Relaxed structures from a DFT study of Au on Ga's site at the Ga core of the 30° Shockley partial in GaAs (F-43m)

They can include metastable forms and reference structures, such as a clean host or a free molecule. Learned potentials proposed many of the starting structures, and made any amorphous part.

The defect in the dipole's cell (As288AuGa287, charge +1, net moment 1 μB), relaxed in r2SCAN:
576
Lattice="21.4436 -19.6645 0.9696 20.3312 19.6645 -0.8532 0 0 16.0337" pbc="T T T"
As 12.494 9.408 -0.355
Ga 28.723 10.215 -0.289
As 17.195 6.133 -0.18
Ga 26.449 6.942 -0.191
As 19.488 9.395 -0.165
As 26.423 9.39 -0.205
Ga 14.827 10.22 -0.237
Ga 21.803 10.208 -0.157
As 14.853 12.684 -0.218
Ga 24.115 13.477 -0.153
As 21.905 2.85 -0.059
Ga 17.26 3.682 -0.111
Ga 24.206 3.669 -0.077
As 24.147 6.121 -0.143
Ga 19.514 6.942 -0.146
As 21.805 12.662 -0.128
Ga 17.187 13.49 -0.141
As 17.253 15.945 -0.064
As 24.139 15.931 -0.083
Ga 19.585 16.779 -0.032
As 12.971 -0.458 0.144
As 19.721 -0.417 0.074
Ga 15.216 0.413 0.059
Ga 22.021 0.399 0.06
Ga 12.988 -2.92 0.288
Ga 26.836 -2.872 0.263
As 29.289 -6.941 0.413
As 31.633 -3.587 0.42
Ga 10.73 -6.309 0.467
Ga 31.616 -6.071 0.507
As 10.759 -3.9 0.474
As 8.394 -7.015 0.592
Ga 6.102 -2.903 0.715
Ga 33.994 -2.799 0.842
As 6.145 -0.429 0.853
Ga 3.908 0.443 0.956
As 41.231 -0.422 1.083
Ga 38.944 0.415 1.136
As 34.153 -0.351 1.22
As 4.225 2.885 1.197
Ga 6.586 3.686 1.265
As 6.639 6.144 1.37
Ga 34.489 3.75 1.491
As 34.528 6.19 1.529
Ga 8.984 6.928 1.56
Ga 11.328 10.252 1.623
As 11.428 2.808 1.685
As 32.187 3.001 1.684
As 13.689 6.131 1.725
Ga 29.898 7.001 1.685
As 29.89 9.437 1.697
As 9.584 -0.626 1.756
Ga 13.743 3.674 1.802
As 27.612 6.144 1.808
Ga 16.016 6.946 1.807
As 16 9.403 1.78
As 22.959 9.389 1.845
Ga 18.325 10.213 1.836
Ga 25.267 10.203 1.808
As 25.262 12.653 1.833
As 18.431 2.857 1.919
As 25.368 2.857 1.935
Ga 20.741 3.671 1.934
Ga 27.66 3.692 1.882
As 20.677 6.123 1.868
Ga 22.988 6.937 1.862
As 18.341 12.669 1.865
Ga 20.661 13.487 1.887
Ga 23.03 16.775 1.95
As 30.022 -0.407 2.01
As 20.714 15.943 1.963
As 16.279 -0.416 2.12
As 23.182 -0.425 2.083
Ga 11.766 0.394 2.076
Ga 18.577 0.408 2.081
Ga 25.464 0.405 2.07
As 18.737 -16.787 2.192
Ga 21.049 -15.955 2.164
As 21.11 -13.501 2.245
As 21.034 -3.689 2.2
Ga 16.409 -2.868 2.221
Ga 23.344 -2.875 2.209
Ga 16.5 -12.666 2.305
Ga 23.43 -12.684 2.259
As 16.502 -10.219 2.332
As 23.449 -10.228 2.29
Ga 18.811 -9.405 2.289
Ga 25.774 -9.417 2.337
As 18.786 -6.954 2.276
As 25.763 -6.96 2.314
Ga 21.097 -6.141 2.263
As 14.117 -3.705 2.308
As 28.042 -3.684 2.303
Ga 30.359 -2.824 2.345
Ga 14.156 -6.158 2.351
Ga 28.087 -6.141 2.389
Ga 9.557 -3.014 2.405
Ga 32.164 0.656 2.356
As 30.45 -10.26 2.49
Ga 11.875 -9.44 2.465
As 11.861 -6.999 2.494
As 32.791 -6.934 2.542
Ga 7.234 -6.206 2.612
Ga 35.134 -6.149 2.745
As 7.252 -3.761 2.665
Ga 7.498 0.412 2.742
As 35.192 -3.689 2.818
Ga 37.55 -2.888 2.917
As 2.844 -0.425 2.965
Ga 0.564 0.423 3.016
As 37.794 -0.433 3.116
Ga 35.512 0.372 3.182
As 7.799 2.826 3.257
As 35.624 2.858 3.439
Ga 10.172 3.585 3.611
As 10.165 6.07 3.597
Ga 33.379 6.994 3.552
Ga 31.08 3.851 3.698
As 31.051 6.263 3.685
Ga 12.493 6.93 3.703
As 12.494 9.405 3.653
Ga 28.733 10.225 3.722
As 17.188 6.127 3.829
Ga 26.456 6.954 3.816
As 19.488 9.395 3.844
As 26.428 9.403 3.804
Ga 14.827 10.216 3.772
As 14.85 12.679 3.791
As 14.925 2.854 3.851
As 28.839 2.866 3.864
Ga 17.25 3.673 3.901
Ga 24.212 3.676 3.93
As 24.153 6.128 3.868
Ga 19.509 6.94 3.863
Ga 21.805 10.211 3.852
As 21.817 12.667 3.88
Ga 17.182 13.485 3.871
Ga 24.13 13.488 3.855
As 24.183 15.946 3.923
Ga 28.913 0.389 4.036
As 21.912 2.855 3.951
As 17.242 15.942 3.951
Ga 19.57 16.775 3.98
As 19.758 -0.418 4.084
As 26.628 -0.421 4.091
Ga 15.055 0.41 4.092
Ga 22.047 0.405 4.077
As 22.193 -16.781 4.159
Ga 17.586 -15.958 4.212
Ga 24.521 -15.951 4.177
As 17.576 -3.69 4.223
As 24.527 -3.693 4.234
Ga 19.876 -2.869 4.196
As 12.731 -0.437 4.199
As 17.644 -13.501 4.289
As 24.588 -13.497 4.266
Ga 19.955 -12.68 4.257
Ga 26.92 -12.685 4.333
As 19.967 -10.225 4.29
Ga 15.351 -9.409 4.348
Ga 22.284 -9.41 4.291
As 15.327 -6.963 4.34
As 22.265 -6.956 4.276
Ga 17.631 -6.141 4.282
Ga 24.584 -6.146 4.303
Ga 12.94 -2.885 4.3
Ga 26.842 -2.867 4.272
As 13.051 -10.238 4.434
As 26.952 -10.224 4.355
As 29.298 -6.935 4.417
As 31.658 -3.584 4.413
Ga 29.286 -9.41 4.466
Ga 10.671 -6.142 4.486
Ga 31.627 -6.07 4.508
As 10.637 -3.663 4.499
As 8.384 -6.993 4.604
Ga 6.173 -2.906 4.718
Ga 34.044 -2.852 4.827
As 6.423 -0.442 4.813
Ga 4.1 0.416 4.929
Ga 32.263 0.648 4.853
As 41.172 -0.425 5.106
As 34.396 -0.432 5.215
Ga 38.893 0.42 5.159
As 4.254 2.873 5.195
Ga 6.601 3.676 5.258
As 6.65 6.138 5.366
Ga 34.52 3.764 5.459
As 34.541 6.2 5.532
As 32.241 2.974 5.637
Ga 8.989 6.928 5.562
Ga 11.328 10.252 5.63
As 11.386 2.785 5.717
As 13.676 6.115 5.739
Ga 29.898 7.009 5.711
As 29.89 9.443 5.717
Ga 13.722 3.651 5.82
Ga 27.668 3.688 5.846
As 27.615 6.142 5.813
Ga 16.008 6.936 5.817
As 15.996 9.395 5.789
Ga 18.323 10.208 5.844
Ga 25.265 10.201 5.818
As 25.256 12.649 5.849
As 18.433 2.859 5.925
As 25.376 2.857 5.941
Ga 20.741 3.675 5.939
As 20.677 6.126 5.876
Ga 22.987 6.939 5.868
As 22.957 9.39 5.854
As 18.343 12.665 5.871
Ga 20.663 13.486 5.891
Ga 23.037 16.781 5.944
As 30.265 -0.345 6.001
As 20.72 15.942 5.963
As 16.296 -0.421 6.068
As 23.205 -0.419 6.102
Ga 18.584 0.41 6.055
Ga 25.5 0.405 6.083
As 18.731 -16.783 6.197
Ga 21.046 -15.95 6.173
As 21.042 -3.684 6.215
Ga 16.409 -2.872 6.215
Ga 23.353 -2.87 6.22
As 21.108 -13.496 6.253
Ga 16.513 -12.659 6.308
Ga 23.428 -12.674 6.268
As 16.507 -10.212 6.343
As 23.453 -10.218 6.298
Ga 18.816 -9.4 6.3
Ga 25.78 -9.406 6.347
As 18.789 -6.949 6.29
As 25.777 -6.947 6.322
Ga 14.161 -6.161 6.345
Ga 21.101 -6.137 6.275
As 14.118 -3.709 6.286
As 28.076 -3.661 6.303
Ga 30.398 -2.786 6.331
Ga 11.626 0.383 6.274
Ga 11.876 -9.441 6.437
As 11.864 -7.002 6.435
Ga 28.105 -6.124 6.393
As 30.452 -10.259 6.495
As 32.791 -6.935 6.551
Ga 7.228 -6.218 6.636
Ga 9.524 -3.011 6.625
As 7.227 -3.777 6.714
Ga 35.136 -6.164 6.761
As 35.194 -3.704 6.838
Ga 37.545 -2.886 6.936
As 2.882 -0.417 6.904
Ga 7.354 0.433 6.945
Ga 0.596 0.424 6.972
As 37.763 -0.426 7.163
Ga 35.497 0.455 7.215
As 9.518 -0.618 7.254
As 7.761 2.853 7.286
As 35.629 2.905 7.442
Ga 10.15 3.603 7.633
As 10.155 6.083 7.609
Ga 33.38 7.006 7.552
Ga 31.081 3.752 7.652
As 31.076 6.194 7.681
Ga 12.488 6.935 7.713
As 12.493 9.41 7.663
Ga 28.723 10.215 7.737
As 17.192 6.135 7.838
Ga 26.45 6.943 7.819
As 26.423 9.391 7.812
Ga 14.829 10.212 7.782
As 14.856 12.673 7.803
As 14.946 2.853 7.858
As 28.822 2.89 7.865
Ga 17.257 3.684 7.906
Ga 24.208 3.674 7.931
As 24.147 6.125 7.874
Ga 19.512 6.944 7.872
As 19.486 9.397 7.854
Ga 21.802 10.209 7.861
As 21.804 12.663 7.891
Ga 17.189 13.485 7.878
Ga 24.114 13.479 7.865
As 24.138 15.932 7.936
Ga 29.027 0.449 7.975
As 21.907 2.853 7.956
As 17.257 15.943 7.957
Ga 19.59 16.777 7.986
As 19.721 -0.415 8.091
As 26.728 -0.41 8.079
Ga 15.211 0.414 8.077
Ga 22.021 0.401 8.077
As 22.201 -16.781 8.159
Ga 24.53 -15.953 8.175
Ga 17.608 -15.947 8.224
As 17.56 -3.684 8.232
As 24.549 -3.68 8.24
Ga 19.864 -2.865 8.202
As 12.968 -0.458 8.162
As 17.65 -13.493 8.298
As 24.592 -13.498 8.265
Ga 19.962 -12.675 8.268
Ga 26.926 -12.695 8.334
As 19.974 -10.22 8.299
Ga 22.291 -9.404 8.3
As 22.276 -6.949 8.284
Ga 17.62 -6.137 8.291
Ga 24.597 -6.136 8.31
Ga 12.987 -2.919 8.306
Ga 26.872 -2.862 8.274
As 13.031 -10.214 8.441
As 26.953 -10.23 8.361
Ga 15.341 -9.406 8.355
As 15.313 -6.957 8.351
As 29.294 -6.938 8.427
As 31.638 -3.595 8.423
Ga 29.285 -9.414 8.473
Ga 10.729 -6.309 8.486
Ga 31.624 -6.083 8.521
As 10.757 -3.9 8.493
As 8.394 -7.015 8.615
Ga 6.102 -2.902 8.734
Ga 34.007 -2.887 8.832
As 6.144 -0.428 8.873
Ga 3.907 0.444 8.976
As 41.249 -0.425 9.098
Ga 38.971 0.42 9.146
As 34.293 -0.425 9.177
As 4.225 2.886 9.215
Ga 6.586 3.687 9.282
As 6.639 6.144 9.387
Ga 34.55 3.776 9.482
As 34.538 6.208 9.537
Ga 8.983 6.929 9.578
Ga 11.326 10.254 9.643
Ga 32.231 0.659 9.702
As 11.428 2.808 9.702
As 32.231 3.042 9.693
As 13.688 6.132 9.743
Ga 29.91 6.978 9.704
As 29.895 9.42 9.719
As 9.584 -0.625 9.78
Ga 13.742 3.675 9.82
As 27.615 6.143 9.817
Ga 16.015 6.947 9.827
As 15.999 9.404 9.802
Ga 25.267 10.203 9.825
As 18.429 2.857 9.934
As 25.371 2.855 9.939
Ga 20.74 3.673 9.947
Ga 27.656 3.695 9.869
As 20.676 6.125 9.884
Ga 22.986 6.939 9.877
As 22.958 9.39 9.862
Ga 18.324 10.214 9.855
As 18.339 12.671 9.886
As 25.262 12.653 9.851
Ga 20.66 13.488 9.906
Ga 25.51 0.405 10.05
As 20.712 15.944 9.985
Ga 23.029 16.775 9.969
As 16.275 -0.416 10.136
As 23.214 -0.42 10.079
As 30.126 -0.401 10.09
Ga 11.765 0.395 10.095
Ga 18.572 0.409 10.095
As 18.745 -16.782 10.206
Ga 21.058 -15.95 10.18
As 21.043 -3.684 10.214
Ga 16.407 -2.869 10.237
Ga 23.354 -2.871 10.219
As 21.115 -13.496 10.261
Ga 16.515 -12.659 10.317
Ga 23.435 -12.679 10.275
As 16.507 -10.213 10.346
As 23.455 -10.222 10.307
Ga 18.817 -9.4 10.305
As 18.79 -6.95 10.291
As 25.775 -6.95 10.331
Ga 21.102 -6.136 10.278
As 14.116 -3.707 10.325
As 28.072 -3.667 10.322
Ga 25.781 -9.409 10.354
Ga 14.156 -6.161 10.368
Ga 28.103 -6.131 10.407
Ga 9.557 -3.013 10.424
Ga 30.413 -2.851 10.387
As 30.449 -10.258 10.507
Ga 11.876 -9.445 10.481
As 11.862 -7.003 10.511
As 32.787 -6.93 10.568
Ga 7.234 -6.204 10.631
As 7.252 -3.76 10.684
Ga 35.134 -6.161 10.765
As 35.19 -3.7 10.84
Ga 7.497 0.413 10.761
Ga 37.545 -2.888 10.931
As 2.84 -0.425 10.986
Ga 0.56 0.424 11.04
As 37.8 -0.428 11.112
Ga 35.55 0.453 11.179
As 7.799 2.827 11.275
As 35.635 2.905 11.46
Ga 10.172 3.586 11.628
As 10.165 6.072 11.615
Ga 33.383 6.976 11.574
Ga 31.049 3.768 11.748
As 31.065 6.203 11.702
Ga 12.492 6.931 11.721
As 12.494 9.408 11.672
Ga 28.734 10.219 11.737
As 17.188 6.126 11.847
Ga 26.455 6.95 11.829
As 26.429 9.399 11.818
Ga 14.825 10.222 11.794
As 14.845 12.688 11.818
As 14.926 2.854 11.867
As 28.793 2.884 11.88
Ga 17.251 3.672 11.918
Ga 24.21 3.674 11.939
As 24.153 6.126 11.88
Ga 19.509 6.94 11.881
As 19.488 9.395 11.861
Ga 21.805 10.211 11.869
As 21.816 12.667 11.898
Ga 17.178 13.493 11.889
Ga 24.13 13.487 11.872
As 24.183 15.946 11.941
As 21.912 2.853 11.961
As 17.231 15.951 11.973
Ga 19.562 16.777 11.999
As 19.761 -0.419 12.089
As 26.636 -0.425 12.082
Ga 15.056 0.409 12.109
Ga 22.053 0.402 12.072
Ga 28.907 0.443 12.074
As 22.192 -16.78 12.179
Ga 24.521 -15.951 12.195
Ga 17.61 -15.945 12.232
As 17.575 -3.693 12.238
As 24.531 -3.69 12.247
Ga 19.876 -2.871 12.208
As 12.732 -0.438 12.217
As 17.649 -13.492 12.307
As 24.588 -13.496 12.283
Ga 19.962 -12.675 12.275
Ga 26.92 -12.685 12.35
As 19.969 -10.221 12.307
Ga 22.286 -9.407 12.307
As 22.266 -6.954 12.291
Ga 17.629 -6.145 12.297
Ga 24.587 -6.145 12.319
Ga 12.94 -2.887 12.317
Ga 26.849 -2.871 12.289
As 26.952 -10.223 12.372
Ga 15.348 -9.418 12.365
As 15.325 -6.97 12.357
As 29.296 -6.933 12.44
As 13.047 -10.252 12.451
Ga 29.286 -9.409 12.484
Ga 10.671 -6.145 12.502
Ga 31.625 -6.065 12.542
As 10.638 -3.666 12.516
As 31.658 -3.573 12.468
As 8.384 -6.998 12.62
Ga 6.171 -2.904 12.736
Ga 34.042 -2.818 12.838
As 6.42 -0.44 12.831
Ga 4.096 0.417 12.949
As 34.448 -0.389 13.149
As 41.151 -0.422 13.125
Ga 38.864 0.42 13.19
As 4.253 2.873 13.213
Ga 6.601 3.677 13.275
As 6.649 6.138 13.383
Ga 34.503 3.741 13.508
Au 32.219 0.432 13.592
As 34.53 6.187 13.56
Ga 8.989 6.929 13.579
Ga 11.328 10.255 13.649
As 11.387 2.785 13.733
As 32.214 2.956 13.696
Ga 29.903 6.987 13.725
As 29.891 9.426 13.726
Ga 13.724 3.65 13.837
As 13.677 6.114 13.756
As 27.61 6.144 13.829
Ga 16.008 6.937 13.834
As 15.997 9.397 13.807
Ga 25.266 10.198 13.834
As 18.436 2.856 13.94
Ga 27.644 3.695 13.893
As 20.679 6.123 13.891
Ga 22.989 6.935 13.884
As 22.958 9.387 13.869
Ga 18.323 10.21 13.86
As 25.257 12.647 13.864
As 18.341 12.668 13.887
Ga 20.662 13.488 13.908
As 25.36 2.853 13.954
Ga 20.745 3.671 13.954
As 20.717 15.944 13.979
Ga 23.034 16.782 13.961
As 16.3 -0.423 14.082
As 23.186 -0.426 14.101
As 29.995 -0.363 14.111
Ga 18.59 0.407 14.066
Ga 25.475 0.4 14.077
As 18.724 -16.784 14.224
Ga 21.042 -15.953 14.194
As 21.035 -3.689 14.228
Ga 16.409 -2.875 14.23
Ga 23.345 -2.876 14.232
As 21.105 -13.499 14.272
Ga 16.508 -12.671 14.331
Ga 23.425 -12.678 14.286
As 23.449 -10.223 14.316
Ga 18.812 -9.407 14.317
As 18.784 -6.955 14.306
As 25.764 -6.956 14.34
Ga 21.097 -6.142 14.29
As 14.118 -3.713 14.302
As 28.049 -3.677 14.33
Ga 11.628 0.383 14.29
As 16.501 -10.221 14.362
Ga 25.775 -9.414 14.365
Ga 14.16 -6.165 14.362
Ga 28.09 -6.138 14.416
Ga 30.369 -2.795 14.389
As 30.451 -10.258 14.513
Ga 11.875 -9.449 14.455
As 11.864 -7.009 14.451
As 32.788 -6.932 14.576
Ga 7.228 -6.217 14.649
Ga 9.525 -3.011 14.64
As 7.227 -3.777 14.729
Ga 35.124 -6.134 14.782
As 35.169 -3.666 14.873
As 2.872 -0.416 14.921
Ga 37.527 -2.873 14.958
Ga 0.582 0.423 14.992
Ga 7.355 0.434 14.96
As 37.714 -0.415 15.194
As 9.519 -0.617 15.265
Ga 35.417 0.444 15.278
As 7.762 2.853 15.303
As 35.611 2.897 15.487
Ga 10.15 3.603 15.65
As 10.156 6.083 15.626
Ga 33.367 6.995 15.585
Ga 31.061 3.735 15.716
As 31.061 6.187 15.706
Ga 12.489 6.934 15.73
As 14.948 2.852 15.874
As 28.79 2.887 15.897
As 26.596 -0.427 16.115
Ga 28.85 0.439 16.066
As 22.198 -16.783 16.178
Ga 17.588 -15.954 16.249
Ga 24.527 -15.955 16.193
As 17.559 -3.687 16.249
Ga 19.863 -2.869 16.219
As 17.643 -13.5 16.321
As 24.59 -13.5 16.283
Ga 19.954 -12.68 16.286
As 19.967 -10.227 16.317
Ga 22.283 -9.412 16.318
As 22.264 -6.959 16.301
Ga 17.618 -6.14 16.308
Ga 24.582 -6.148 16.329
As 24.522 -3.695 16.258
Ga 26.924 -12.697 16.352
As 26.951 -10.233 16.379
Ga 15.337 -9.412 16.375
As 15.311 -6.961 16.368
As 13.026 -10.222 16.461
Ga 29.283 -9.415 16.491
